First-principles data

Formula & Symmetry & System & Method & Remark & Result \\
\hline
Rb2PtC2 & P-3m1 & C-site Ga (Ga_C), 1 in 12 & PBE & doubtful & total spin magnetic moment of the cell 0.999 Bohr magnetons; largest single-site spin moment (m_max) 0.251 Bohr magnetons \\
Ga2CS & Cm & Ga-site Cd (Cd_Ga) (3-fold site), under +3.6% of biaxial strain in the (10-10) plane (on the ordered crystal's own axes), 1 in 16 & PBEsol & doubtful: the moment doesn't fit the electron count, so bands are partly filled on this k-mesh & total spin magnetic moment of the cell 0.766 Bohr magnetons; largest single-site spin moment (m_max) 0.072 Bohr magnetons \\
Al2InN3 & Cmc21 & N-site C (C_N) (3-fold site), 1 in 18 & r2SCAN & - & total spin magnetic moment of the cell 1 Bohr magnetons; largest single-site spin moment (m_max) 0.360 Bohr magnetons \\
Ba4Ta2O9 & P63/m & Ba-site La (La_Ba) (site 3 of 3), 1 in 8 & PBE & doubtful & total spin magnetic moment of the cell 0.249 Bohr magnetons; largest single-site spin moment (m_max) 0.048 Bohr magnetons \\
InGaAlN3 & Imm2 & neutral In monovacancy (V_In), 30-atom cell & PBEsol & - & total spin magnetic moment of the cell 3 Bohr magnetons; largest single-site spin moment (m_max) 0.462 Bohr magnetons \\
α-aluminum trifluoride & - & Al-site Cd (Cd_Al), 1 in 8 & PBEsol & - & total spin magnetic moment of the cell 1 Bohr magnetons; largest single-site spin moment (m_max) 0.191 Bohr magnetons \\
ordered GaAs0.8Sb0.2 & Cm & neutral Ga monovacancy (V_Ga) (site 3 of 5), 30-atom cell & WC & doubtful & total spin magnetic moment of the cell 0.455 Bohr magnetons; largest single-site spin moment (m_max) 0.083 Bohr magnetons \\
BN & - & C substituting for N in a sheet, 6.25% C & PBE & - & total spin magnetic moment of the cell 1 Bohr magnetons; largest single-site spin moment (m_max) 0.284 Bohr magnetons \\
GaB2Al3N6 & P31m & B-site Hg (Hg_B), 16.7% Hg & PBEsol & doubtful: the moment doesn't fit the electron count, so bands are partly filled on this k-mesh & total spin magnetic moment of the cell 0.851 Bohr magnetons; largest single-site spin moment (m_max) 0.116 Bohr magnetons \\
InGaAl2O6 & R3 & O-site N (N_O) (site 1 of 2), 8.33% N & PBE+D3(BJ) & - & total spin magnetic moment of the cell 1 Bohr magnetons; largest single-site spin moment (m_max) 0.620 Bohr magnetons \\
half-Heusler ScNiSb & F-43m & neutral Sc self-interstitial (Sc_i), 24-atom cell & mBJ & doubtful: the moment doesn't fit the electron count, so bands are partly filled on this k-mesh & total spin magnetic moment of the cell 1.187 Bohr magnetons; largest single-site spin moment (m_max) 0.328 Bohr magnetons \\
ordered AlP0.75As0.25 & Cm & neutral P monovacancy (V_P) (site 3 of 3), 32-atom cell & PBEsol & doubtful: the moment doesn't fit the electron count, so bands are partly filled on this k-mesh & total spin magnetic moment of the cell 0.667 Bohr magnetons; largest single-site spin moment (m_max) 0.054 Bohr magnetons \\
3C-SiC & F-43m & neutral Li interstitial, 32-atom cell & PBEsol+D3 & doubtful: the moment doesn't fit the electron count, so bands are partly filled on this k-mesh & total spin magnetic moment of the cell 0.674 Bohr magnetons; largest single-site spin moment (m_max) 0.009 Bohr magnetons \\
Cs2AuCuO2 & C2/m & Cu-site Zn (Zn_Cu), 1 in 6 & PBE & doubtful & total spin magnetic moment of the cell 0.000 Bohr magnetons; largest single-site spin moment (m_max) 0.000 Bohr magnetons \\
ordered W0.5Mo0.5Se2 & P-3m1 & Se-site Br (Br_Se) (site 1 of 4), 1 in 24 & PBE+D3(BJ) & doubtful & total spin magnetic moment of the cell 0.197 Bohr magnetons; largest single-site spin moment (m_max) 0.032 Bohr magnetons \\
ordered Ga0.5In0.5N & P3m1 & neutral In monovacancy (V_In), 36-atom cell & r2SCAN & - & total spin magnetic moment of the cell 3.001 Bohr magnetons; largest single-site spin moment (m_max) 0.574 Bohr magnetons \\
ordered Ge1.5Si1.5N4 & C2 & Ge-site Sb (Sb_Ge) (site 1 of 2), 1 in 6 & PBEsol & doubtful: the k-mesh, or the interpolation on it, may be too coarse & total spin magnetic moment of the cell 0.921 Bohr magnetons \\
GeSi2N4 & Pm & Ge-site Ga (Ga_Ge) (site 1 of 2), 1 in 4 & PBE & doubtful: the moment doesn't fit the electron count, so bands are partly filled on this k-mesh & total spin magnetic moment of the cell 0.711 Bohr magnetons; largest single-site spin moment (m_max) 0.081 Bohr magnetons \\
Lu2Si4TaNbO16 & P-4m2 & neutral Si monovacancy (V_Si) (site 1 of 3), 24-atom cell & rSCAN & - & total spin magnetic moment of the cell 2 Bohr magnetons; largest single-site spin moment (m_max) 0.885 Bohr magnetons \\
NaLiTa2O6 & R3 & neutral Ta vacancy (site 1 of 2), 40-atom cell & PBE & doubtful: the moment doesn't fit the electron count, so bands are partly filled on this k-mesh & total spin magnetic moment of the cell 4.044 Bohr magnetons; largest single-site spin moment (m_max) 0.609 Bohr magnetons \\
ordered AlSe0.75S0.25 & P3m1 & Al-site Sn (Sn_Al) (site 4 of 4), 6.25% Sn & HSEsol & doubtful & total spin magnetic moment of the cell 0.000 Bohr magnetons; largest single-site spin moment (m_max) 0.000 Bohr magnetons \\
KMgP & P4/nmm & neutral Mg monovacancy (V_Mg), 24-atom cell & LDA & doubtful & total spin magnetic moment of the cell 0.228 Bohr magnetons; largest single-site spin moment (m_max) 0.023 Bohr magnetons \\
KLiNb2O6 & C2 & Zr substituting for Nb (site 1 of 2), 1 in 6 & PBEsol & - & total spin magnetic moment of the cell 0.999 Bohr magnetons; largest single-site spin moment (m_max) 0.394 Bohr magnetons \\
tetragonal γ-lithium metaaluminate & - & neutral Al monovacancy (V_Al), 32-atom cell & PBEsol & - & total spin magnetic moment of the cell 3 Bohr magnetons; largest single-site spin moment (m_max) 0.509 Bohr magnetons \\
SiO2 & C2 & Al substituting for Si (site 3 of 3), 1 in 8 & PBE+D3(BJ) & - & total spin magnetic moment of the cell 1 Bohr magnetons; largest single-site spin moment (m_max) 0.184 Bohr magnetons \\
AgPS3 & C2/m & neutral S-on-Ag antisite, 30-atom cell & PBEsol & - & total spin magnetic moment of the cell 0.998 Bohr magnetons; largest single-site spin moment (m_max) 0.185 Bohr magnetons \\
WMoSSe3 & P3m1 & In substituting for Mo, 1 in 4 & PBEsol & doubtful & total spin magnetic moment of the cell 0.000 Bohr magnetons; largest single-site spin moment (m_max) 0.000 Bohr magnetons \\
K6BiSbS8 & Cm & K-site Sr (Sr_K) (site 1 of 4), 8.33% Sr & WC & doubtful & total spin magnetic moment of the cell 0.027 Bohr magnetons; largest single-site spin moment (m_max) 0.065 Bohr magnetons \\
AlP & I-4m2 & neutral Al vacancy, under -2% of biaxial strain in the (001) plane, 32-atom cell & PBEsol & doubtful & total spin magnetic moment of the cell 0.408 Bohr magnetons; largest single-site spin moment (m_max) 0.029 Bohr magnetons \\
Cs2SiF6 (caesium hexafluorosilicate) & Fm-3m & neutral Cu interstitial defect (Cu_i), 36-atom cell & r2SCAN & - & total spin magnetic moment of the cell 1 Bohr magnetons; largest single-site spin moment (m_max) 0.333 Bohr magnetons \\
In4Ga2PAs5 & P3m1 & As-site Sn (Sn_As) (site 2 of 5), 1 in 15 & PBE & doubtful & total spin magnetic moment of the cell 0.005 Bohr magnetons; largest single-site spin moment (m_max) 0.001 Bohr magnetons \\
α-trimanganese tetroxide & - & neutral H interstitial defect (H_i), 28-atom cell & PBEsol & doubtful: the moment doesn't fit the electron count, so bands are partly filled on this k-mesh & total spin magnetic moment of the cell 12.7 Bohr magnetons; largest single-site spin moment (m_max) 3.515 Bohr magnetons \\